Formula & Symmetry & Theory & Result \\
\hline
SrNb$_3$O$_7$N & #8 & r2SCAN shifted to the HSE06 gap & refractive index at 589 nm in a direction 19° from the a axis 2.25; index of refraction for b-polarized light (589 nm) 2.29; principal index of refraction at λ = 589 nm with vibration direction 20° from c 2.34 \\
LaCeO$_2$Te & #107 & r2SCAN shifted to the HSE06 gap & real part of the refractive index at 589 nm with the electric field perpendicular to c 2.38; n$_c$(589 nm) 2.27 \\
KCoFe$_2$Cl$_8$ & #1 & r2SCAN+U+rVV10 shifted to the HSE06 gap & RI at 589 nm (vibration direction 47° from b) 1.90; refractive index at 589 nm in a direction 43° from the a axis 1.91; principal index of refraction at λ = 589 nm with vibration direction 40° from c 1.92 \\
Sr3P2 & P-3m1 & r2SCAN+rVV10 shifted to the HSE06 gap & real part of the refractive index at 589 nm with the electric field perpendicular to c 3.53; n$_c$(589 nm) 3.15 \\
matlockite-type PbBrF & - & r2SCAN shifted to the HSE06 gap & real part of the refractive index at 589 nm with the electric field perpendicular to c 2.32; n$_c$(589 nm) 2.12 \\
Ba$_3$OsO$_7$ & #127 & r2SCAN shifted to the HSE06 gap & real part of the refractive index at 589 nm with the electric field perpendicular to c 2.56; n$_c$(589 nm) 2.70 \\
Cs2PdI3Br & Amm2 & r2SCAN+rVV10 shifted to the HSE06 gap & refractive index n$_a$ at 589 nm 1.74; index of refraction for b-polarized light (589 nm) 2.17; n$_c$(589 nm) 2.10 \\
MgV$_2$O$_2$F$_6$ & #5 & r2SCAN+U shifted to the HSE06 gap & refractive index at 589 nm in a direction 36° from the a axis 1.57; principal index of refraction at λ = 589 nm with vibration direction 18° from c 1.88; index of refraction for b-polarized light (589 nm) 1.94 \\